formula & symmetry & case & method & remark & result \\
\hline
trigonal YOF & - & $\mathrm{As_{F}}$ defect & r2SCAN with HSE06 band edges & - & zero-phonon transition energy for hole capture by the q = 0 defect 3.47 eV; E$_{rel}$ (h⁺ capture at q = 0) 1.18 eV; mean energy of the phonons coupled to hole capture by a centre of charge 0 49 meV; crossing-point barrier for nonradiative multiphonon hole capture by the center in charge state 0 1.12 eV; full width at half maximum of the emission band at 300 K for hole capture at charge 0 0.66 eV \\
InAl7N8 & Cm & Si on N's site, an ordered alloy, on the 2a site with 4 Al neighbours at a mean 1.94 Å & DD-RSH-CAM & this method missed its lab check on levels & zero-phonon transition energy for hole capture by the q = -1 defect 3.13 eV; E$_{rel}$ (h⁺ capture at q = -1) 0.63 eV; mean energy of the phonons coupled to hole capture by a centre of charge -1 75 meV; S (Huang–Rhys, lower bound) for h⁺ capture at q = -1 8.5; crossing-point barrier for nonradiative multiphonon hole capture by the center in charge state -1 2.46 eV; luminescence peak if a centre of charge -1 captures a hole radiatively 2.49 eV \\
beta-Si$_3$N$_4$ & - & $\mathrm{Sr_{Si}}$ defect & DD-RSH-CAM & a charge may not be stable & zero-phonon line (ZPL) for electron capture at q = -1 3.84 eV; lattice relaxation energy for electron capture by the -1 charge state 0.98 eV; mean phonon energy of the q → q − 1 electron-capture transition with q = -1 100 meV; Huang–Rhys factor S (lower bound, electron capture, q = -1) 9.8; classical barrier for electron capture by multiphonon emission at a center of charge -1 2.06 eV; luminescence band maximum for radiative capture of an electron by the defect with charge -1 2.85 eV \\
hexagonal BN & - & $\mathrm{As_{N}}$ defect & HSE06 & - & zero-phonon line (ZPL) for electron capture at q = +1 4.91 eV; lattice relaxation energy for electron capture by the +1 charge state 0.56 eV; mean phonon energy of the q → q − 1 electron-capture transition with q = +1 105 meV; classical barrier for electron capture by multiphonon emission at a center of charge +1 8.47 eV; luminescence band maximum for radiative capture of an electron by the defect with charge +1 4.35 eV; emission FWHM at 300 K for electron capture in charge state +1 0.58 eV \\
4H-SiC & P6$_3$mc & $\mathrm{Zr_{C}}$ defect, Wyckoff 2a site, 4-fold coordinated by Si, mean neighbour distance 1.89 Å & DD-RSH-CAM & - & zero-phonon transition energy for hole capture by the q = +1 defect 1.75 eV; E$_{rel}$ (h⁺ capture at q = +1) 0.36 eV; mean energy of the phonons coupled to hole capture by a centre of charge +1 60 meV; crossing-point barrier for nonradiative multiphonon hole capture by the center in charge state +1 1.34 eV; luminescence peak if a centre of charge +1 captures a hole radiatively 1.39 eV; full width at half maximum of the emission band at 300 K for hole capture at charge +1 0.38 eV \\
molybdenite (MoS$_2$) & P6$_3$/mmc & $\mathrm{Ca_{Mo}}$ defect & DD-RSH-CAM & the carriers may be the host's own & zero-phonon transition energy for hole capture by the q = -2 defect 0.78 eV; E$_{rel}$ (h⁺ capture at q = -2) 0.04 eV; luminescence peak if a centre of charge -2 captures a hole radiatively 0.74 eV; full width at half maximum of the emission band at 300 K for hole capture at charge -2 0.11 eV \\
HfZrO$_4$ & P2$_1$ & $\mathrm{Ta_{Zr}}$ defect, ordered phase of the alloy & DD-RSH-CAM & this method missed its lab check on levels & zero-phonon transition energy for hole capture by the q = 0 defect 5.27 eV; E$_{rel}$ (h⁺ capture at q = 0) 1.00 eV; mean energy of the phonons coupled to hole capture by a centre of charge 0 79 meV; S (Huang–Rhys, lower bound) for h⁺ capture at q = 0 12.6; crossing-point barrier for nonradiative multiphonon hole capture by the center in charge state 0 4.57 eV; luminescence peak if a centre of charge 0 captures a hole radiatively 4.27 eV \\
alpha-Al2O3 & R-3c & Cr on Al's site & HSE06 & this method missed its lab check on levels & zero-phonon transition energy for hole capture by the q = -1 defect 5.92 eV; E$_{rel}$ (h⁺ capture at q = -1) 1.66 eV; mean energy of the phonons coupled to hole capture by a centre of charge -1 78 meV; S (Huang–Rhys, lower bound) for h⁺ capture at q = -1 21.3; crossing-point barrier for nonradiative multiphonon hole capture by the center in charge state -1 2.75 eV; luminescence peak if a centre of charge -1 captures a hole radiatively 4.27 eV \\
ZnSe & - & $\mathrm{Ge_{Zn}}$ defect & r2SCAN with HSE06 band edges & - & zero-phonon transition energy for hole capture by the q = 0 defect 1.27 eV; E$_{rel}$ (h⁺ capture at q = 0) 0.40 eV; mean energy of the phonons coupled to hole capture by a centre of charge 0 21 meV; S (Huang–Rhys, lower bound) for h⁺ capture at q = 0 18.7; crossing-point barrier for nonradiative multiphonon hole capture by the center in charge state 0 0.48 eV; full width at half maximum of the emission band at 300 K for hole capture at charge 0 0.35 eV \\